thermal ALD of Mo on Mo(111) from MoF6, then N2H4, doses: 10 Pa for 2 s then 100 Pa for 10 s, with 5 s purges
functional: a mean-field microkinetic model on rev-vdW-DF2 (worse than guessing on published processes)
remark: this model missed its lab check; saturation is unsure, as dense layers rebuild the surface; etching, with solid MoN favoured; that may be false, as this functional puts deposition too far uphill
net Mo GPC at 200 °C: -3.8 atoms/nm²

Mo(C₆H₆)₂/SiH₃N(CH₃)₂ thermal ALD process for MoSi₂ on Si-terminated hexagonal MoSi₂(101̄1), doses: 10 Pa for 2 s then 100 Pa for 10 s, with 5 s purges
functional: a mean-field microkinetic model on r2SCAN+rVV10//rev-vdW-DF2 (worse than guessing on published processes)
remark: this model missed its lab check; the model has no sink for the precursor's carbon, so any that stays limits growth; no growth of MoSi2, with solid Si3N4 favoured; that may be false, as this functional puts deposition too far uphill; the lack of growth may be false, as a ligand can't leave in the model
net Mo GPC at 100 °C: 0.00 atoms/nm²
net Si GPC at 100 °C: 0.00 atoms/nm²

thermal ALD of Mo₂N on Mo/N-terminated β-Mo₂N(001) from MoO₂Br₂, then (CH₃)₃CNH₂, doses: 10 Pa for 2 s then 100 Pa for 10 s, with 5 s purges
functional: a mean-field microkinetic model on r2SCAN+rVV10//rev-vdW-DF2 (worse than guessing on published processes)
remark: this model missed its lab check; the model lacks some of a nitride's states, so a lack of growth may be false; no growth of Mo2N, with solid MoO2 favoured; that may be false, as this functional puts deposition too far uphill
net Mo GPC at 400 °C: 0.00 atoms/nm²
net N GPC at 400 °C: 0.00 atoms/nm²